r2SCAN+rVV10 run on Ba2AlTe4 (P21/m) finished: elastic tensor component C44 = 16.1 GPa, elastic tensor component C55 = 19.8 GPa, elastic tensor component C66 = 14.7 GPa, elastic tensor component C15 = -10.9 GPa, elastic tensor component C25 = 0.5 GPa, elastic tensor component C35 = 6.0 GPa
r²SCAN run on YbPdIn4 (Cmcm) finished: elastic tensor component C11 = 103 GPa, elastic tensor component C12 = 37.8 GPa, elastic tensor component C13 = 58.1 GPa, elastic tensor component C22 = 126 GPa, elastic tensor component C23 = 49.6 GPa, elastic tensor component C33 = 77.7 GPa
r²SCAN run on Ti5NbFe4 (P4/mmm) finished: elastic tensor component C11 = 376 GPa, elastic tensor component C12 = 90.3 GPa, elastic tensor component C13 = 112 GPa, elastic tensor component C33 = 305 GPa, elastic tensor component C44 = 85.3 GPa, elastic tensor component C66 = 62.0 GPa
r²SCAN run on La4YMg5 (P4/mmm, #123) finished: elastic tensor component C11 = 46.4 GPa, elastic tensor component C12 = 30.9 GPa, elastic tensor component C13 = 29.1 GPa, elastic tensor component C33 = 43.2 GPa, elastic tensor component C44 = 36.7 GPa, elastic tensor component C66 = 40.8 GPa
r2SCAN+rVV10 run on C10H10BrO5P (P-1, #2) finished: elastic tensor component C45 = -6.1 GPa, elastic tensor component C46 = -1.7 GPa, elastic tensor component C56 = 3.4 GPa
r2SCAN+rVV10 run on C30H24MnN4O8 (P-1, #2) finished: elastic tensor component C11 = 38.7 GPa, elastic tensor component C12 = 16.2 GPa, elastic tensor component C13 = 23.8 GPa, elastic tensor component C22 = 17.5 GPa, elastic tensor component C23 = 14.7 GPa, elastic tensor component C33 = 41.9 GPa
r²SCAN run on CaPdGe2 (Immm, #71) finished: elastic tensor component C11 = 143 GPa, elastic tensor component C12 = 44.2 GPa, elastic tensor component C13 = 58.1 GPa, elastic tensor component C22 = 176 GPa, elastic tensor component C23 = 61.0 GPa, elastic tensor component C33 = 133 GPa
r2SCAN+rVV10 run on BaGaAlSe4 (P4/nbm, #125) finished: elastic tensor component C11 = 53.2 GPa, elastic tensor component C12 = 18.1 GPa, elastic tensor component C13 = 17.8 GPa, elastic tensor component C33 = 85.9 GPa, elastic tensor component C44 = 17.9 GPa, elastic tensor component C66 = 14.4 GPa
r2SCAN+U run on K2CoV2O7 (P-421m) finished: elastic tensor component C11 = 80.1 GPa, elastic tensor component C12 = 39.7 GPa, elastic tensor component C13 = 27.3 GPa, elastic tensor component C33 = 47.3 GPa, elastic tensor component C44 = 16.5 GPa, elastic tensor component C66 = 25.7 GPa
r²SCAN run on La4NiZn3 (P4/mmm, #123) finished: elastic tensor component C11 = 77.8 GPa, elastic tensor component C12 = 39.7 GPa, elastic tensor component C13 = 40.8 GPa, elastic tensor component C33 = 77.3 GPa, elastic tensor component C44 = 6.5 GPa, elastic tensor component C66 = 30.3 GPa
r²SCAN run on ScCu2Zn (P63/mmc) finished: elastic tensor component C11 = 177 GPa, elastic tensor component C12 = 95.7 GPa, elastic tensor component C13 = 67.9 GPa, elastic tensor component C33 = 174 GPa, elastic tensor component C44 = 34.5 GPa
r²SCAN run on Sc2Mn3Co (Cmcm, #63) finished: elastic tensor component C11 = 170 GPa, elastic tensor component C12 = 50.1 GPa, elastic tensor component C13 = 30.1 GPa, elastic tensor component C22 = 136 GPa, elastic tensor component C23 = 57.3 GPa, elastic tensor component C33 = 189 GPa
r2SCAN+rVV10 run on C22H24N2O8 (P-1, #2) finished: elastic tensor component C24 = 0.8 GPa, elastic tensor component C25 = 3.6 GPa, elastic tensor component C26 = 2.0 GPa, elastic tensor component C34 = 0.1 GPa, elastic tensor component C35 = -26.6 GPa, elastic tensor component C36 = 1.9 GPa
r2SCAN+rVV10 run on Ba4As2O (P21/m) finished: elastic tensor component C46 = -5.3 GPa
r2SCAN+rVV10 run on RbYSe4 (P4/nbm) finished: elastic tensor component C11 = 80.7 GPa, elastic tensor component C12 = 48.0 GPa, elastic tensor component C13 = 16.0 GPa, elastic tensor component C33 = 59.0 GPa, elastic tensor component C44 = 16.7 GPa, elastic tensor component C66 = 55.0 GPa
r2SCAN+U run on Rb3Ni2PaO6 (C2/m, #12) finished: elastic tensor component C46 = 6.2 GPa
r2SCAN+rVV10 run on MnTiSe3 (P21/m, #11) finished: elastic tensor component C46 = -1.1 GPa
r²SCAN run on Ti2IrPt (P4/mmm, #123) finished: elastic tensor component C11 = 381 GPa, elastic tensor component C12 = 127 GPa, elastic tensor component C13 = 161 GPa, elastic tensor component C33 = 365 GPa, elastic tensor component C44 = 94.5 GPa, elastic tensor component C66 = 56.6 GPa
r2SCAN+rVV10 run on C15H13MnNO5 (P-1, #2) finished: elastic tensor component C44 = 21.3 GPa, elastic tensor component C55 = 9.0 GPa, elastic tensor component C66 = 7.2 GPa, elastic tensor component C14 = -1.2 GPa, elastic tensor component C15 = 0.5 GPa, elastic tensor component C16 = -0.4 GPa
r2SCAN+rVV10 run on AlC4N2H4Br3 (C2/c, #15) finished: elastic tensor component C46 = -2.5 GPa
r²SCAN run on Ni2PdPtSi2 (P4mm, #99) finished: elastic tensor component C11 = 275 GPa, elastic tensor component C12 = 185 GPa, elastic tensor component C13 = 165 GPa, elastic tensor component C33 = 384 GPa, elastic tensor component C44 = 79.0 GPa, elastic tensor component C66 = 105 GPa
r2SCAN+rVV10 run on K2IrBr6 (Fm-3m, #225) finished: elastic tensor component C11 = 24.3 GPa, elastic tensor component C12 = 19.5 GPa, elastic tensor component C44 = 13.3 GPa
r²SCAN run on K3VMo3O13·2H2O (C2/m, #12) finished: elastic tensor component C46 = 1.6 GPa
r²SCAN run on Ni2Cu7Zn3 (I4/mmm, #139) finished: elastic tensor component C11 = 196 GPa, elastic tensor component C12 = 140 GPa, elastic tensor component C13 = 142 GPa, elastic tensor component C33 = 193 GPa, elastic tensor component C44 = 89.3 GPa, elastic tensor component C66 = 91.6 GPa
r²SCAN run on AuBi (Cmcm, #63) (remark: elastically unstable) finished: elastic tensor component C11 = 105 GPa, elastic tensor component C12 = 65.6 GPa, elastic tensor component C13 = 82.8 GPa, elastic tensor component C22 = 134 GPa, elastic tensor component C23 = 79.0 GPa, elastic tensor component C33 = 104 GPa
r²SCAN run on Co3PdPt4 (Cmmm) finished: elastic tensor component C44 = 142 GPa, elastic tensor component C55 = 119 GPa, elastic tensor component C66 = 114 GPa
r²SCAN run on Pd3Pt3Zn2 (Pmmm, #47) finished: elastic tensor component C11 = 241 GPa, elastic tensor component C12 = 176 GPa, elastic tensor component C13 = 191 GPa, elastic tensor component C22 = 234 GPa, elastic tensor component C23 = 182 GPa, elastic tensor component C33 = 245 GPa
r²SCAN run on Sr3Pd2Zn4 (C2/m, #12) finished: elastic tensor component C11 = 60.4 GPa, elastic tensor component C12 = 33.1 GPa, elastic tensor component C13 = 28.5 GPa, elastic tensor component C22 = 65.2 GPa, elastic tensor component C23 = 42.5 GPa, elastic tensor component C33 = 61.5 GPa
r²SCAN run on TiNb3V8 (P3m1, #156) finished: elastic tensor component C11 = 228 GPa, elastic tensor component C12 = 172 GPa, elastic tensor component C13 = 156 GPa, elastic tensor component C33 = 247 GPa, elastic tensor component C44 = 24.0 GPa, elastic tensor component C14 = -2.6 GPa
r²SCAN run on BaMgAl2Si (Imm2, #44) finished: elastic tensor component C44 = 52.7 GPa, elastic tensor component C55 = 40.2 GPa, elastic tensor component C66 = 42.3 GPa
r2SCAN+rVV10 run on Ba3Ge2N2 (P21/m, #11) finished: elastic tensor component C46 = -4.1 GPa
r2SCAN+rVV10 run on SrAl2Se4 (Cccm, #66) finished: elastic tensor component C11 = 104 GPa, elastic tensor component C12 = 20.5 GPa, elastic tensor component C13 = 19.9 GPa, elastic tensor component C22 = 58.9 GPa, elastic tensor component C23 = 18.1 GPa, elastic tensor component C33 = 61.0 GPa